Simulation summary

ScKBr$_4$ (Cmmm) was studied in MACE-MPA-0 (machine-learned potential), where its ΔH$_f$ equals -1.9 eV/atom.

Within r2SCAN meta-GGA, MoPBr (R3m) (remark: doubtful: it includes the strain energy of another functional's geometry) is found to have a ΔH$_f$ of -0.3 eV/atom.

Within r2SCAN meta-GGA, TaHfSi$_4$ (C2/m) is found to have a ΔH$_f$ of -0.4 eV/atom.

Within DFT (PBE), NiCo$_2$Si$_6$ (P$\bar{3}$m1) is found to have a ΔH$_f$ of -0.5 eV/atom.

B31 nickel monosilicide was studied in DFT-LDA (remark: doubtful: it includes the strain energy of another functional's geometry), where its ΔH$_f$ equals -0.6 eV/atom. When it is measured, the formation enthalpy is -20.6 kcal/mol (298 K).

Within r2SCAN meta-GGA, CoNi3H4 (Pm-3m) (remark: doubtful: it includes the strain energy of another functional's geometry) is found to have a ΔH$_f$ of 0.0 eV/atom.

Within RPBE, ordered Ga$_{0.5}$Sc$_{0.25}$In$_{0.25}$N (Pmmm) (remark: doubtful: it includes the strain energy of another functional's geometry) is found to have a ΔH$_f$ of -0.1 eV/atom.

Ga2Al4As3Sb3 (Pm) was studied in PET-OMat-S (machine-learned potential), where its ΔH$_f$ equals -0.3 eV/atom.

Within optB86b-vdW, CaCu5-type lanthanum pentanickel (P6/mmm) is found to have a ΔH$_f$ of -0.3 eV/atom. Experiment gives it a formation enthalpy of -159 kJ/mol (298 K, aluminium solution calorimetry).

beta-germanium(IV) nitride (P6$_3$/m) was studied in DFT (PBE) (remark: doubtful: it includes the strain energy of another functional's geometry), where its ΔH$_f$ equals 0.0 eV/atom. Experiment gives Ge3N4 (phase not stated) a formation enthalpy of -65.3 kJ/mol (298 K).

In6PSb5 (P-3m1) was studied in PET-OMAD-S (machine-learned potential), where its ΔH$_f$ equals 0.0 eV/atom.

Within DFT (PBE), WPdSi (Pnma) is found to have a ΔH$_f$ of -0.2 eV/atom.